Simulation summary

Calculations on NaMgIrH6 (F-43m) with DFT (LDA) (remark: doubtful: it includes the strain energy of another functional's geometry) yield a formation energy of -0.5 eV per atom.
Calculations on Cd3Sn2Se4Te (R3m) with DFT (r2SCAN) yield a formation energy of -0.5 eV per atom.
With DFT (r2SCAN), we obtain for MgCdZnO3 (Imm2) a formation energy of -1.9 eV per atom.
With PBEsol+D3(BJ), we obtain for SrHN (Cmcm) (remark: doubtful: it includes the strain energy of another functional's geometry) a formation energy of -0.8 eV per atom.
With SevenNet-0 (machine-learned potential), we obtain for BaHfAs2O8 (P-3) a formation energy of -2.3 eV per atom.
Calculations on Pb2Sn2Se3Te (Pmmm) with r²SCAN+rVV10 yield a formation energy of -0.5 eV per atom.
Calculations on HfZn3 (Pm-3m) with DFT (r2SCAN) yield a formation energy of -0.2 eV per atom.
Calculations on AgCdInSe3 (Cm) with DFT (r2SCAN) yield a formation energy of -0.6 eV per atom.
With DFT (LDA), we obtain for Al2InGa (P4/mmm) a formation energy of 0.1 eV per atom.
Calculations on Ni6InSn (P-6m2) with DFT (r2SCAN) yield a formation energy of -0.1 eV per atom.
With PET-OMat-S (machine-learned potential), we obtain for Ba2SnS4 (P21/m) a formation energy of -1.4 eV per atom.
Calculations on ScNi2Si (P63/mmc) with AM05 yield a formation energy of -0.8 eV per atom.
Calculations on Ag2CuIn (P4/mmm) with DFT-PBEsol yield a formation energy of 0.0 eV per atom.
With vdW-DF-cx, we obtain for MoGeP (P4/nmm) (remark: doubtful: it includes the strain energy of another functional's geometry) a formation energy of -0.1 eV per atom.
Calculations on VW2C2N (Amm2) with vdW-DF-cx (remark: doubtful: it includes the strain energy of another functional's geometry) yield a formation energy of -0.5 eV per atom.
With mBEEF, we obtain for CdHg4S2Se3 (Imm2) a formation energy of -0.3 eV per atom.